Simulation summary

1. InGaZnO4 with an amorphous structure, In atom (bonded to 5 O; 3.91 Å from the defect) at interstitial H (charge -1; as H on metal; nearest metals Zn at 1.8 Å, In at 2.0 Å, Ga at 2.8 Å, Ga at 3.1 Å and In at 3.2 Å): r2SCAN meta-GGA (remark: such values missed their lab check, which had only other elements; a learned potential made the glass; usually not the lowest form at this charge) quadrupole coupling constant C_Q of ¹¹⁵In -179 MHz, EFG asymmetry parameter η 0.73